{"compound": "amorphous SiO2 with 4.1 OH per nm²", "system": "band of the Si-O stretch of OH bonded to Si (the lower in wavenumber of 2 such; one mode per cell) at the reacting site before the step O-H* + O-Hf(NEtMe)3* → (O)2Hf(NEtMe)2* + HNEtMe (earlier: Hf(NEtMe)4 binds at O-H and loses NEtMe as HNEtMe), 1.5 nm² cell", "method": "PBEsol", "remark": "such values missed their lab check in r2SCAN+rVV10; one small patch, and a learned potential made the glass; less sure, as it couples to atoms that were held", "ω_harm [cm-1]": 893}
{"compound": "GaN", "system": "boron–nitrogen defect pair (B_{Ga}–N_{i}), charge +1, Cs symmetry, local vibrational mode: the 2nd highest of 8", "method": "RPBE at r2SCAN's lattice", "harmonic vibrational wavenumber [cm-1]": 805}
{"compound": "zinc-blende Si0.5Ge0.5", "system": "gallium–phosphorus defect pair (Ga_{Si}–P_{Ge}), an ordered alloy, charge 0, C3v symmetry, local vibrational mode: the 2nd highest of 4, mainly a stretch of Ga-P, in a phonon gap", "method": "r2SCAN", "remark": "its lab check passed, but had no case like this", "harmonic vibrational wavenumber [cm-1]": 293, "harmonic mode frequency ω (64-site supercell, Brillouin zone sampled at one point) [cm-1]": 296}
{"compound": "clean Rh(111)", "system": "band of the umbrella of CH3 bonded to three Rh (one mode per cell) at the reacting site after the step InMe3 → InMe2* + Me*, A_cell = 1.0 nm²", "method": "r2SCAN+rVV10", "remark": "such values missed their lab check in r2SCAN+rVV10; the product may have lower forms", "ω_harm [cm-1]": 1186, "harmonic vibrational frequency upon H-to-D isotopic substitution [cm-1]": 888}
{"compound": "clean Mo(110)", "system": "band of the antisymmetric W-Cl stretch of Cl bonded to Mo and W (one mode per cell) at the reacting site before the step WCl4* → WCl3* + Cl* (earlier: WCl5 dissociates at its bond to Cl), A_cell = 1.1 nm²", "method": "rev-vdW-DF2", "remark": "such values missed their lab check in r2SCAN+rVV10", "ω_harm [cm-1]": 302}
{"compound": "ferroelectric orthorhombic HfO2", "system": "oxygen–oxygen defect pair (O_{i}–O_{i}), charge 0, at a 3-fold site of O, C1 symmetry, local vibrational mode: the 2nd highest of 2, mainly a stretch of O-O", "method": "HSE06 at r2SCAN's lattice", "remark": "its lab check passed, but had no case like this", "harmonic vibrational wavenumber [cm-1]": 1040}
{"compound": "wurtzite ZnO", "space_group": "P63mc", "system": "Na on Zn's site next to S on O's site, charge +3, C1 but nearly Cs symmetry, local vibrational mode: the 3rd highest of 6 found about its light atoms, mostly of atoms other than the defect's S, in a phonon gap", "method": "HSE06 at r2SCAN's lattice", "remark": "its lab check passed, but had no case like this; further local modes may be missing", "harmonic vibrational wavenumber [cm-1]": 346}
{"compound": "clean Ru(0001)", "system": "band of the symmetric Ru-C stretch of CH3 bonded to three Ru (one mode per cell) at the reacting site after the step AlMe2(OiPr) → AlMe(OiPr)* + Me*, A_cell = 1.0 nm²", "method": "rev-vdW-DF2", "remark": "such values missed their lab check in r2SCAN+rVV10; the product may have lower forms", "ω_harm [cm-1]": 392}
{"compound": "amorphous Si3N4 with 4.3 NH2 and 4.3 NH per nm²", "system": "band of the Si-N stretch of NH bonded to Hf and Si (mixed with the bend of NH bonded to Hf and Si; one mode per cell) at the reacting site after the step N-H* + HfCl4 → N-HfCl3* + HCl, 1.2 nm² cell", "method": "PBEsol", "remark": "such values missed their lab check in r2SCAN+rVV10; one small patch, and a learned potential made the glass; the product may have lower forms", "ω_harm [cm-1]": 848}
{"compound": "amorphous InGaZnO4 with 6.9 OH/nm²", "system": "band of the bend of OH bonded to Hf and In (the lower in wavenumber of 2 such; one mode per cell) at the reacting site before the step O-HfCl3* + H2O → O-HfCl2(OH)* + HCl (earlier: HfCl4 binds at O-H and loses Cl as HCl), A_cell = 1.2 nm²", "method": "rev-vdW-DF2", "remark": "such values missed their lab check in r2SCAN+rVV10; one small patch, and a learned potential made the glass; other bonds also changed, which the equation doesn't show", "ω_harm [cm-1]": 979}
{"compound": "p(2×2) asymmetric-dimer phase of bare Si(100)", "system": "band of the Si-Cl stretch of Cl bonded to Si (one mode per cell) at the reacting site after the step MoO2Cl2 → MoO2Cl* + Cl*, A_cell = 1.2 nm²", "method": "r2SCAN+rVV10", "remark": "the product may have lower forms", "ω_harm [cm-1]": 533}
{"compound": "alpha-Al2O3", "space_group": "R-3c", "system": "C on Al's site next to Si on Al's site, charge -1, C1 symmetry, local vibrational mode: the 2nd highest of 5", "method": "PBEsol at r2SCAN's lattice", "remark": "its lab check passed, but had no case like this", "harmonic vibrational wavenumber [cm-1]": 1037}